Calculated properties

Pt, Nb_Pt, Nb doping level: 6.25% / WC / mean density of states in a window of roughly ±0.4 eV centred on EF: 1.195 states/eV per atom
SnZnSSe, Br_Se in a sheet, Br doping level: 11.1% / r2SCAN+rVV10 (remark: doubtful) / workfunction: 4.3 eV
WIr2Pd in P-6m2, under +0.75% of biaxial strain in the (0001) plane / DFT (PBEsol) / unit cell dimension a: 2.775 Å / cell parameter along the c axis: 8.850 Å
Pb2SnS2Te in #164 / PET-MAD-S 1.6 (machine-learned potential) / volume: 29 Å³ per atom
AuAg5(10-10) in #189, film thickness 17.1 Å / PET-OMat-S (machine-learned potential) / surface formation energy: 0.8 J/m2
IrIn2(101) in #140, film thickness 6.4 Å / HSE03+SOC (remark: doubtful: it includes the strain energy of another functional's geometry) / surface formation energy: 0.8 J/m2
HfV2MoO10 in #31, In_Hf, 1 in every 4 substituted / DD-r2SCANH (remark: doubtful) / computed largest Eg near the Fermi energy: 2.826 eV
Mg2Au3Bi in P4/mmm, (110) surface, 9.4 Å film / r2SCAN meta-GGA / workfunction: 4.1 eV
LiYS2(100) in #141, film thickness 10.8 Å / r2SCAN+rVV10 / ionization potential: 5.6 eV
Ca3Cu4Si2(010) in #12, film thickness 6.0 Å / r2SCAN meta-GGA / mean density of states in a window of roughly ±0.2 eV centred on EF: 0.682 states/eV per atom
TiAl2 in #59, V_Ti[0], supercell of 24 atoms, under aluminum-rich conditions / DFT (PBEsol) / defect formation enthalpy ΔHf: 1.7 eV
Nb3W2Mo in #123 / r2SCAN meta-GGA / unit cell dimension a: 3.223 Å / cell parameter along the c axis: 9.689 Å / crystal density: 12.25 g/cc / mean NN distance: 2.791 Å / mean separation ⟨d⟩ between niobium and its 8 closest neighbors: 2.793 Å